Relaxed structures from a DFT study of Bi on Ge's site at the perfect screw dislocation in Ge (Fd-3m)

They can include metastable forms and reference structures, such as a clean host or a free molecule. Learned potentials proposed many of the starting structures, and made any amorphous part.

The defect in the dipole's cell (BiGe575, net moment 0.9 μB), relaxed in r2SCAN:
576
Lattice="21.2816 -19.7002 2.0054 20.7081 19.7002 -2.014 0 0 16.0607" pbc="T T T"
Ge 30.171 10.258 -0.997
Ge 27.836 9.487 -0.766
Ge 13.867 6.901 -0.661
Ge 13.873 9.359 -0.728
Ge 25.52 6.198 -0.554
Ge 16.189 10.202 -0.585
Ge 23.175 10.288 -0.563
Ge 16.19 12.663 -0.555
Ge 25.487 13.595 -0.604
Ge 18.554 6.136 -0.488
Ge 20.867 6.983 -0.475
Ge 20.858 9.442 -0.521
Ge 23.168 12.749 -0.514
Ge 18.504 13.506 -0.474
Ge 18.585 3.679 -0.34
Ge 18.481 15.965 -0.339
Ge 20.785 16.823 -0.314
Ge 20.721 19.278 -0.059
Ge 14.189 -0.475 0.047
Ge 16.446 0.378 -0.035
Ge 40.818 0.406 -0.002
Ge 5.84 0.473 0.09
Ge 25.748 -3.664 0.406
Ge 14.115 -2.939 0.37
Ge 5.715 2.92 0.376
Ge 36.099 3.652 0.395
Ge 29.931 0.683 0.468
Ge 28.067 -2.814 0.562
Ge 33.783 2.815 0.553
Ge 8.048 3.668 0.63
Ge 11.826 -6.295 0.748
Ge 11.836 -3.876 0.665
Ge 8.046 6.146 0.733
Ge 30.458 -6.981 0.875
Ge 31.347 6.983 0.895
Ge 10.361 9.412 1.01
Ge 31.356 9.442 0.961
Ge 9.472 -6.983 1.089
Ge 10.361 6.946 1.092
Ge 32.78 -6.191 1.229
Ge 28.986 6.315 1.24
Ge 12.699 10.181 1.236
Ge 28.958 3.901 1.349
Ge 26.674 10.297 1.292
Ge 32.793 -3.714 1.353
Ge 7.066 -2.772 1.44
Ge 12.754 2.796 1.405
Ge 15.052 6.102 1.395
Ge 17.365 9.398 1.439
Ge 24.348 9.475 1.428
Ge 26.674 12.764 1.351
Ge 15.018 13.476 1.441
Ge 15.072 3.641 1.55
Ge 22.04 6.169 1.541
Ge 17.372 6.939 1.492
Ge 24.354 7.016 1.463
Ge 19.68 10.242 1.485
Ge 19.672 12.7 1.527
Ge 21.985 13.547 1.518
Ge 4.752 -3.638 1.564
Ge 35.122 -2.947 1.578
Ge 26.691 2.928 1.61
Ge 10.754 -0.569 1.673
Ge 19.758 2.857 1.704
Ge 22.062 3.709 1.684
Ge 21.954 16.003 1.661
Ge 35.025 -0.505 1.906
Ge 26.601 0.462 1.93
Ge 17.538 -0.455 2.034
Ge 24.35 -0.4 2.006
Ge 2.295 0.44 1.986
Ge 12.971 0.368 1.963
Ge 19.837 0.403 1.98
Ge 37.331 0.379 1.989
Ge 6.974 -0.341 2.121
Ge 20.045 -16.839 2.271
Ge 22.35 -15.983 2.294
Ge 22.233 -3.7 2.301
Ge 17.594 -2.911 2.274
Ge 24.536 -2.846 2.345
Ge 22.322 -13.525 2.432
Ge 19.954 -6.998 2.438
Ge 22.268 -6.156 2.448
Ge 15.287 -3.755 2.379
Ge 37.266 2.829 2.353
Ge 4.546 3.741 2.389
Ge 17.666 -12.753 2.476
Ge 24.636 -12.685 2.511
Ge 17.652 -10.295 2.529
Ge 24.633 -10.225 2.544
Ge 19.969 -9.456 2.482
Ge 15.301 -6.211 2.522
Ge 15.347 -13.586 2.572
Ge 26.953 -6.924 2.619
Ge 10.625 -2.895 2.61
Ge 12.984 -9.494 2.738
Ge 26.95 -9.383 2.685
Ge 12.988 -7.044 2.742
Ge 29.306 -3.654 2.692
Ge 32.542 3.665 2.687
Ge 29.291 -6.129 2.816
Ge 9.202 3.005 2.763
Ge 32.541 6.129 2.824
Ge 9.104 0.595 3.048
Ge 30.172 10.275 3.026
Ge 30.055 0.642 3.054
Ge 33.988 -7.067 3.234
Ge 8.299 -6.125 3.166
Ge 11.551 6.108 3.17
Ge 8.316 -3.653 3.285
Ge 30.189 3.055 3.268
Ge 11.553 3.639 3.315
Ge 27.83 7.046 3.308
Ge 13.871 9.385 3.294
Ge 27.838 9.501 3.286
Ge 31.612 -2.89 3.358
Ge 13.875 6.922 3.362
Ge 16.193 10.207 3.43
Ge 25.484 13.582 3.399
Ge 18.546 6.129 3.525
Ge 25.515 6.209 3.472
Ge 20.862 6.976 3.537
Ge 20.855 9.435 3.492
Ge 23.171 10.28 3.451
Ge 16.189 12.664 3.458
Ge 23.166 12.739 3.498
Ge 18.501 13.512 3.542
Ge 36.29 -3.765 3.586
Ge 3.547 -2.836 3.632
Ge 16.263 2.816 3.618
Ge 25.525 3.751 3.608
Ge 38.596 -2.914 3.692
Ge 23.224 2.896 3.718
Ge 18.574 3.669 3.672
Ge 18.48 15.972 3.679
Ge 20.783 16.826 3.705
Ge 38.554 -0.455 3.939
Ge 27.927 -0.343 3.89
Ge 3.383 -0.392 3.983
Ge 20.989 -0.422 4.024
Ge 16.308 0.37 3.987
Ge 23.265 0.442 3.998
Ge 33.97 0.382 4.005
Ge 40.85 0.404 3.99
Ge 20.709 19.279 3.984
Ge 13.989 -0.49 4.097
Ge 5.64 0.46 4.07
Ge 23.524 -16.807 4.274
Ge 18.871 -16.025 4.315
Ge 18.761 -3.732 4.3
Ge 21.065 -2.877 4.277
Ge 31.76 -0.57 4.311
Ge 18.788 -6.189 4.439
Ge 25.737 -3.644 4.419
Ge 14.113 -2.938 4.385
Ge 5.714 2.922 4.392
Ge 36.072 3.648 4.424
Ge 18.836 -13.565 4.462
Ge 25.808 -13.503 4.522
Ge 21.152 -12.719 4.451
Ge 21.141 -10.259 4.492
Ge 23.46 -9.418 4.536
Ge 16.475 -7.027 4.518
Ge 23.45 -6.956 4.482
Ge 28.052 -2.78 4.543
Ge 14.166 -12.78 4.631
Ge 16.48 -9.485 4.553
Ge 25.77 -6.111 4.579
Ge 11.78 -3.686 4.641
Ge 33.754 2.805 4.586
Ge 28.129 -12.689 4.695
Ge 14.165 -10.325 4.696
Ge 28.129 -10.232 4.708
Ge 11.781 -6.165 4.75
Ge 7.993 3.857 4.685
Ge 8.002 6.276 4.763
Ge 30.466 -6.991 4.891
Ge 31.352 6.966 4.901
Ge 30.459 -9.452 4.964
Ge 10.366 9.421 5.023
Ge 31.353 9.429 4.972
Ge 9.466 -6.961 5.116
Ge 10.357 6.961 5.099
Ge 32.821 -6.301 5.219
Ge 32.838 -3.878 5.295
Ge 29.03 6.181 5.263
Ge 12.697 10.195 5.273
Ge 26.653 10.327 5.312
Ge 7.075 -2.813 5.421
Ge 29.02 3.71 5.382
Ge 15.052 6.084 5.41
Ge 24.341 9.477 5.446
Ge 26.656 12.781 5.374
Ge 12.764 2.757 5.452
Ge 17.371 6.933 5.509
Ge 24.342 7.018 5.483
Ge 17.365 9.395 5.454
Ge 19.683 10.24 5.5
Ge 19.677 12.7 5.539
Ge 15.021 13.474 5.46
Ge 21.992 13.55 5.531
Ge 4.757 -3.659 5.566
Ge 35.115 -2.942 5.59
Ge 26.696 2.931 5.62
Ge 15.081 3.618 5.571
Ge 22.03 6.174 5.557
Ge 9.072 0.549 5.689
Ge 19.748 2.858 5.718
Ge 22.052 3.716 5.699
Ge 21.965 16.01 5.674
Ge 35.189 -0.48 5.914
Ge 26.792 0.481 5.903
Ge 17.53 -0.457 6.003
Ge 6.856 -0.388 5.985
Ge 24.485 -0.389 6.008
Ge 19.81 0.404 5.974
Ge 37.447 0.377 5.999
Ge 12.853 0.323 6.127
Ge 2.298 0.437 6.054
Ge 20.053 -16.843 6.282
Ge 22.357 -15.993 6.305
Ge 22.241 -3.69 6.32
Ge 17.585 -2.911 6.282
Ge 22.328 -13.533 6.446
Ge 15.282 -3.76 6.399
Ge 24.55 -2.837 6.369
Ge 37.283 2.822 6.355
Ge 4.544 3.739 6.402
Ge 17.66 -12.753 6.495
Ge 24.643 -12.692 6.526
Ge 17.651 -10.293 6.545
Ge 19.969 -9.453 6.5
Ge 19.958 -6.994 6.457
Ge 15.3 -6.216 6.53
Ge 22.273 -6.149 6.465
Ge 15.341 -13.591 6.599
Ge 24.632 -10.234 6.558
Ge 26.948 -6.956 6.626
Ge 9.203 2.872 6.63
Ge 12.977 -9.492 6.723
Ge 26.957 -9.421 6.692
Ge 12.978 -7.033 6.707
Ge 29.269 -3.67 6.669
Ge 32.505 3.645 6.718
Ge 29.272 -6.14 6.821
Ge 10.627 -3.022 6.774
Ge 32.522 6.119 6.844
Ge 31.726 -0.617 6.947
Ge 30.17 10.261 7.036
Ge 10.725 -0.614 7.062
Ge 8.278 -6.121 7.193
Ge 31.621 -3.031 7.214
Ge 11.53 6.104 7.178
Ge 33.986 -7.051 7.28
Ge 8.277 -3.654 7.334
Ge 11.513 3.631 7.299
Ge 27.826 7.047 7.27
Ge 13.876 9.353 7.3
Ge 27.834 9.495 7.27
Ge 30.19 2.911 7.392
Ge 13.869 6.896 7.369
Ge 16.19 10.201 7.445
Ge 25.487 13.596 7.43
Ge 18.553 6.137 7.544
Ge 25.517 6.203 7.479
Ge 20.857 9.443 7.512
Ge 23.174 10.289 7.47
Ge 16.192 12.661 7.473
Ge 23.168 12.75 7.518
Ge 36.292 -3.77 7.585
Ge 3.569 -2.84 7.639
Ge 16.281 2.824 7.646
Ge 25.527 3.746 7.624
Ge 20.866 6.984 7.558
Ge 18.505 13.505 7.556
Ge 38.594 -2.914 7.713
Ge 23.222 2.895 7.724
Ge 18.584 3.68 7.693
Ge 18.483 15.963 7.69
Ge 20.787 16.822 7.716
Ge 33.859 0.33 7.863
Ge 38.551 -0.46 7.986
Ge 3.527 -0.392 8.007
Ge 20.972 -0.422 8.014
Ge 27.823 -0.391 8.015
Ge 16.445 0.379 7.999
Ge 23.269 0.438 7.964
Ge 40.828 0.406 8.024
Ge 20.727 19.277 7.968
Ge 14.188 -0.474 8.08
Ge 5.843 0.473 8.12
Ge 23.52 -16.806 8.3
Ge 18.878 -16.02 8.325
Ge 18.754 -3.726 8.312
Ge 21.059 -2.876 8.289
Ge 30.033 0.571 8.253
Ge 25.741 -3.668 8.433
Ge 14.115 -2.938 8.402
Ge 5.716 2.92 8.406
Ge 36.074 3.625 8.422
Ge 18.841 -13.563 8.473
Ge 25.81 -13.503 8.546
Ge 21.154 -12.72 8.461
Ge 21.142 -10.262 8.505
Ge 23.459 -9.422 8.549
Ge 16.465 -7.029 8.534
Ge 23.448 -6.963 8.497
Ge 18.78 -6.186 8.453
Ge 14.147 -12.772 8.648
Ge 16.473 -9.488 8.569
Ge 25.767 -6.129 8.589
Ge 28.057 -2.819 8.571
Ge 33.761 2.757 8.561
Ge 14.146 -10.304 8.708
Ge 11.836 -3.875 8.696
Ge 8.049 3.668 8.659
Ge 28.123 -12.67 8.762
Ge 28.125 -10.217 8.753
Ge 11.826 -6.293 8.779
Ge 8.047 6.146 8.762
Ge 30.461 -6.985 8.895
Ge 31.35 6.978 8.921
Ge 30.463 -9.45 8.978
Ge 10.36 9.412 9.038
Ge 31.357 9.437 8.991
Ge 9.471 -6.981 9.121
Ge 10.361 6.946 9.122
Ge 32.786 -6.207 9.236
Ge 32.809 -3.739 9.307
Ge 28.981 3.87 9.35
Ge 28.995 6.29 9.258
Ge 12.699 10.177 9.261
Ge 26.673 10.298 9.328
Ge 12.753 2.797 9.437
Ge 15.051 6.104 9.428
Ge 26.674 12.765 9.385
Ge 7.066 -2.771 9.471
Ge 17.371 6.94 9.524
Ge 24.353 7.018 9.496
Ge 17.363 9.399 9.471
Ge 24.348 9.477 9.46
Ge 19.679 10.243 9.517
Ge 15.016 13.474 9.469
Ge 4.751 -3.637 9.597
Ge 35.125 -2.952 9.597
Ge 26.704 2.926 9.63
Ge 15.071 3.643 9.583
Ge 22.04 6.17 9.574
Ge 19.671 12.701 9.559
Ge 21.983 13.547 9.55
Ge 10.753 -0.568 9.704
Ge 19.758 2.857 9.737
Ge 22.063 3.71 9.717
Ge 21.952 16.004 9.694
Ge 35.031 -0.504 9.863
Ge 26.628 0.461 9.943
Ge 24.371 -0.398 10.028
Ge 2.299 0.44 10.016
Ge 12.969 0.369 9.994
Ge 19.837 0.404 10.017
Ge 37.337 0.377 9.995
Ge 17.538 -0.454 10.068
Ge 6.973 -0.34 10.153
Ge 20.047 -16.84 10.299
Ge 22.35 -15.984 10.324
Ge 22.234 -3.7 10.331
Ge 17.593 -2.911 10.306
Ge 15.287 -3.755 10.411
Ge 24.539 -2.845 10.373
Ge 37.264 2.826 10.375
Ge 4.547 3.74 10.419
Ge 22.321 -13.526 10.462
Ge 17.657 -12.764 10.506
Ge 24.635 -12.688 10.541
Ge 19.965 -9.461 10.512
Ge 19.953 -7.001 10.468
Ge 22.267 -6.157 10.477
Ge 15.336 -13.606 10.6
Ge 17.648 -10.303 10.558
Ge 24.631 -10.228 10.573
Ge 26.949 -6.932 10.645
Ge 15.3 -6.212 10.553
Ge 10.624 -2.894 10.642
Ge 26.948 -9.388 10.713
Ge 29.294 -3.675 10.696
Ge 32.547 3.649 10.693
Ge 12.985 -9.495 10.768
Ge 12.988 -7.045 10.773
Ge 29.287 -6.145 10.838
Ge 9.201 3.006 10.794
Ge 32.543 6.116 10.849
Ge 30.062 0.618 10.861
Ge 9.103 0.596 11.08
Ge 30.174 10.27 11.055
Ge 33.989 -7.073 11.249
Ge 8.299 -6.125 11.198
Ge 11.549 6.111 11.201
Ge 8.316 -3.652 11.317
Ge 31.627 -2.977 11.317
Ge 30.204 3.012 11.265
Ge 11.552 3.641 11.347
Ge 27.842 7.026 11.33
Ge 13.866 9.393 11.327
Ge 27.843 9.486 11.314
Ge 13.873 6.928 11.394
Ge 25.483 13.583 11.431
Ge 25.521 6.205 11.499
Ge 20.854 9.436 11.523
Ge 16.191 10.209 11.461
Ge 23.17 10.28 11.482
Ge 16.184 12.667 11.49
Ge 23.165 12.74 11.53
Ge 36.289 -3.766 11.608
Ge 16.263 2.816 11.649
Ge 25.536 3.747 11.631
Ge 18.546 6.129 11.557
Ge 20.861 6.977 11.568
Ge 18.498 13.514 11.574
Ge 38.596 -2.916 11.72
Ge 3.546 -2.835 11.664
Ge 23.234 2.894 11.746
Ge 18.574 3.67 11.703
Ge 18.475 15.974 11.711
Ge 20.78 16.827 11.737
Ge 27.978 -0.352 11.886
Ge 31.835 -0.606 11.952
Ge 38.556 -0.457 11.951
Ge 3.382 -0.392 12.015
Ge 16.306 0.37 12.02
Ge 23.286 0.439 12.025
Ge 34.034 0.4 11.99
Ge 40.852 0.403 12.013
Ge 20.701 19.28 12.016
Ge 13.988 -0.491 12.129
Ge 21.003 -0.422 12.054
Ge 5.639 0.46 12.102
Ge 23.525 -16.808 12.304
Ge 18.869 -16.027 12.342
Ge 18.763 -3.732 12.331
Ge 21.069 -2.877 12.307
Ge 25.743 -3.646 12.445
Ge 14.112 -2.939 12.415
Ge 5.713 2.922 12.423
Ge 18.834 -13.566 12.491
Ge 21.15 -12.721 12.48
Ge 21.14 -10.26 12.522
Ge 16.475 -7.029 12.548
Ge 23.45 -6.957 12.511
Ge 18.789 -6.189 12.469
Ge 36.074 3.647 12.45
Ge 25.807 -13.504 12.552
Ge 16.48 -9.488 12.582
Ge 23.459 -9.42 12.565
Ge 25.77 -6.115 12.606
Ge 28.065 -2.789 12.558
Ge 33.752 2.809 12.608
Ge 14.165 -12.785 12.658
Ge 28.129 -12.691 12.725
Ge 14.165 -10.33 12.725
Ge 28.127 -10.235 12.738
Ge 11.78 -3.687 12.672
Ge 7.992 3.858 12.716
Ge 11.781 -6.166 12.78
Ge 8.001 6.277 12.794
Ge 30.461 -6.994 12.919
Ge 31.356 6.956 12.926
Ge 30.457 -9.454 12.993
Ge 31.355 9.422 13.001
Ge 9.466 -6.965 13.146
Ge 10.356 6.964 13.131
Ge 10.363 9.425 13.056
Ge 32.823 -6.316 13.236
Ge 32.844 -3.893 13.305
Ge 29.042 6.154 13.285
Ge 12.692 10.207 13.308
Ge 26.656 10.32 13.337
Ge 29.035 3.671 13.401
Ge 15.051 6.087 13.441
Ge 26.658 12.776 13.402
Ge 7.074 -2.813 13.452
Ge 12.764 2.757 13.483
Ge 17.369 6.934 13.539
Ge 24.346 7.015 13.51
Ge 17.364 9.396 13.485
Ge 24.343 9.474 13.475
Ge 19.682 10.241 13.53
Ge 15.018 13.477 13.493
Ge 4.756 -3.658 13.598
Ge 35.118 -2.948 13.619
Ge 26.703 2.926 13.646
Ge 15.079 3.62 13.601
Ge 22.033 6.172 13.586
Ge 19.675 12.702 13.57
Ge 21.991 13.551 13.562
Ge 9.071 0.549 13.721
Ge 19.752 2.858 13.746
Ge 22.056 3.714 13.726
Ge 21.963 16.011 13.704
Ge 35.213 -0.483 13.927
Ge 26.838 0.479 13.916
Ge 17.534 -0.458 14.031
Ge 6.855 -0.388 14.016
Ge 24.517 -0.391 14.033
Ge 19.816 0.403 14.001
Ge 37.467 0.382 14.018
Ge 2.292 0.437 14.086
Ge 12.852 0.323 14.158
Ge 20.052 -16.844 14.309
Ge 22.356 -15.994 14.334
Ge 22.247 -3.689 14.349
Ge 17.586 -2.912 14.311
Ge 15.282 -3.761 14.429
Ge 24.561 -2.838 14.398
Ge 37.287 2.827 14.383
Ge 4.543 3.74 14.433
Ge 22.326 -13.536 14.475
Ge 17.659 -12.753 14.525
Ge 19.969 -9.453 14.53
Ge 19.96 -6.994 14.487
Ge 22.276 -6.149 14.495
Ge 15.34 -13.592 14.628
Ge 24.64 -12.696 14.556
Ge 17.651 -10.293 14.575
Ge 24.627 -10.24 14.588
Ge 15.3 -6.218 14.559
Ge 26.951 -9.432 14.722
Ge 12.979 -7.035 14.736
Ge 26.935 -6.97 14.656
Ge 29.236 -3.702 14.706
Ge 9.202 2.872 14.661
Ge 12.978 -9.495 14.752
Ge 10.626 -3.023 14.804
Ge 32.502 3.643 14.759
Ge 29.257 -6.166 14.855
Bi 31.662 -0.537 14.868
Ge 32.52 6.12 14.878
Ge 10.725 -0.614 15.092
Ge 8.279 -6.123 15.222
Ge 11.529 6.105 15.208
Ge 33.977 -7.034 15.321
Ge 31.605 -3.185 15.262
Ge 11.512 3.632 15.329
Ge 27.831 7.036 15.291
Ge 8.277 -3.655 15.364
Ge 30.177 2.946 15.468
Ge 36.286 -3.766 15.624
Ge 38.588 -2.911 15.746
Ge 3.567 -2.839 15.669
Ge 16.282 2.823 15.674
Ge 25.53 3.74 15.652
Ge 23.224 2.893 15.752
Ge 34.018 0.413 15.935
Ge 38.537 -0.457 16.026
Ge 3.523 -0.391 16.038
Ge 20.979 -0.422 16.039
Ge 23.281 0.435 15.987
Ge 27.809 -0.386 16.072
Ge 23.518 -16.805 16.331
Ge 18.756 -3.726 16.341
Ge 21.062 -2.876 16.317
Ge 18.882 -16.018 16.353
Ge 18.843 -13.56 16.503
Ge 21.156 -12.719 16.491
Ge 21.144 -10.26 16.536
Ge 23.449 -6.961 16.529
Ge 18.781 -6.186 16.483
Ge 25.809 -13.503 16.577
Ge 16.474 -9.488 16.599
Ge 23.46 -9.42 16.579
Ge 16.466 -7.028 16.564
Ge 25.769 -6.127 16.622
Ge 14.148 -12.772 16.679
Ge 14.146 -10.303 16.739
Ge 28.123 -12.669 16.793
Ge 28.124 -10.216 16.786
Ge 30.462 -9.447 17.013
